Computed values

With kinetic Monte Carlo on BEEF-vdW (VASP), we obtain for oxygen on Co(0001), after 3 L of O2 at 350 K an O coverage of 0.33 ML. Calculations on the (202̄3) ruthenium grain boundary containing an interstitial oxygen impurity in cavity 3 with r2SCAN (our DFT code, on a learned potential's structure, grain ang: 16, mesh ang: 32, relaxed ang: 12) yield a ΔE_seg per defect of -1.07 eV. Calculations on oxygen on the (110) face of tungsten subjected to +2% strain with the mean of r2SCAN and BEEF-vdW yield a ΔE_ads(O, θ = 1/4 ML) of -4.21 eV, an energy of adsorption of additional oxygen from 1/4 up to 1/2 monolayer coverage of -4.16 eV, an energy of adsorption of additional oxygen from 1/2 up to 1 monolayer coverage of -3.63 eV, a work function shift at 1/4 ML coverage of -0.06 eV, an ω_⊥ of adsorbed O at θ = 1/4 ML of 490 cm-1 and a surface–subsurface layer swap energy with adsorbed O of 0.00 eV atom⁻¹. Calculations on sample 4 of the Si/amorphous Y₀.₃₃Si₀.₆₇ junction with Si replaced by P at site 3 of the film (neighbour shell of 3 Y and 3 Si) with HSE06 + SOC yield a dopant segregation energy referenced to the bulk of -1.23 eV and an electron Schottky barrier shift Δφ_Bn of 0.117 eV. Calculations on the Si/amorphous Ti₀.₅₀Si₀.₅₀ interface (sample 9) with Ga in place of Si at site 4 of layer 2 (neighboring atoms: 2 Ti and 4 Si) with r2SCAN (VASP, relaxed, cutoff ev: 450, datasets: semicore) yield a dopant segregation energy referenced to the bulk of -1.42 eV, an electron Schottky barrier shift Δφ_Bn of 0.089 eV and an excess volume introduced by the dopant of -0.838 Å3. Calculations on oxygen on a monolayer of Th on Ce on Th(111) with the mean of r2SCAN and BEEF-vdW yield a ΔE_ads(O, θ = 1/4 ML) of -5.35 eV and an ω_⊥ of adsorbed O at θ = 1/4 ML of 353 cm-1. Calculations on a (10-13) grain boundary in Ru with C in hole 1 with r2SCAN (our DFT code, on a learned potential's structure, mesh ang: 28, transmission mesh ang: 130) yield a specific grain boundary resistance of 0.383 fΩ m². Calculations on P hopping along Si³⁺-O-Si³⁺ at a Si(001)/SiO2 interface, model B (across 6: Si-O-Si 137°) with PET-MAD (a learned potential) yield a formation energy (reference: atom in c-Si) of 4.55 eV. With r2SCAN (our DFT code, on a learned potential's structure, mesh ang: 32), we obtain for Ir Σ7(123) GB + S_Ir (tight site) a ΔE_seg per defect of -0.18 eV and an E_GB of 1.44 J/m². With HSE06 + SOC, we obtain for sample 6 of the Si/amorphous Ti₀.₅₀Si₀.₅₀ junction with Si replaced by Sb at site 1 of the film (neighbour shell of 2 Ti and 4 Si) a dopant segregation energy referenced to the bulk of -0.7 eV and an electron Schottky barrier shift Δφ_Bn of -0.241 eV. Calculations on the SiHCl insertion step at the H₃Si–NH₂ bond with CCSD(T) (PySCF, basis: cc-pV(T+d)Z) yield a binding energy E_b of the complex of 83.84 kJ/mol. Calculations on B hopping along Si²⁺-O-Si³⁺ at a Si(001)/SiO2 interface, model B (across 19: Si-O-Si 148°) with charge +1 with PET-MAD (a learned potential) yield a diffusion barrier of 2.07 eV. With BEEF-vdW (VASP, free layers: 2, k points: 12, layers: 4), we obtain for O* on the Re monolayer of Re/Os/Pt(111) with +2% applied strain a ΔE_ads(O, θ = 1/4 ML) of -3.58 eV and a work function shift at 1/4 ML coverage of -0.04 eV. With r2SCAN (CP2K, on a learned potential's structure, f shell: True, mesh ang: 28, transmission mesh ang: 130), we obtain for a Σ = 5 (310) CSL boundary in Cu containing one loose-site vacancy per 2-fold cell a specific grain boundary resistance of 0.251 fΩ m². Calculations on sample 8 of the Si/amorphous Ti₀.₅₀Si₀.₅₀ junction with Si replaced by P at site 2 of the film (neighbour shell of 2 Ti and 4 Si) with r2SCAN (our DFT code, on VASP's structure, force limit: 0.01) yield a dopant segregation energy referenced to the bulk of -0.27 eV and an electron Schottky barrier shift Δφ_Bn of -0.079 eV. Calculations on wide model 9 of the a-Ti₀.₅₀(Si,Ge)0.50/Si₀.₅Ge₀.₅ interface with C_Ge in plane 2 (site 5, first shell of 3 Ge and 1 Si) with a tunnelling model on HSE06 + SOC yield a log₁₀ of the contact resistance-area product in Ω·cm² of -8.51.